First-principles data

FeTaGe [Pnma], (0 1 0)-oriented surface, 3.8 Å film by PBEsol+DMFT → largest screened d-shell local moment in the paramagnetic phase 0.895 μ_B, largest instantaneous d-shell magnetic moment 1.992 μ_B, quasiparticle mass renormalization 1.873
Pd₂Fe₃ [P4/mmm] by PBEsol+DMFT → largest screened d-shell local moment in the paramagnetic phase 2.808 μ_B, largest instantaneous d-shell magnetic moment 2.942 μ_B
CuBaK₂N₆O₁₂ [Fmmm], neutral nitrogen-site vacancy (site 2 of 3), 44-atom cell by PBEsol+DMFT → largest screened d-shell local moment in the paramagnetic phase 0.262 μ_B, largest instantaneous d-shell magnetic moment 0.565 μ_B
Ni₆CoHf₂ [C2/m], (0 0 1)-oriented surface, 11.9 Å film by PBEsol+DMFT → largest screened d-shell local moment in the paramagnetic phase 0.463 μ_B, largest instantaneous d-shell magnetic moment 1.480 μ_B, quasiparticle mass renormalization 1.608
NaVF4 [P21/c], (001) surface, 3.7 Å film by PBEsol+DMFT → largest screened d-shell local moment in the paramagnetic phase 1.966 μ_B, largest instantaneous d-shell magnetic moment 2.091 μ_B
CrAuTe₂ [R3̄m] by PBEsol+DMFT → largest screened d-shell local moment in the paramagnetic phase 3.270 μ_B, largest instantaneous d-shell magnetic moment 3.493 μ_B
Ni₂ScP₂ [I4/mmm], neutral nickel-site vacancy, 25-atom cell by PBEsol+DMFT → largest screened d-shell local moment in the paramagnetic phase 0.035 μ_B, largest instantaneous d-shell magnetic moment 0.960 μ_B
SnMnS₄, 2D sheet by PBEsol+DMFT → largest screened d-shell local moment in the paramagnetic phase 3.290 μ_B, largest instantaneous d-shell magnetic moment 3.507 μ_B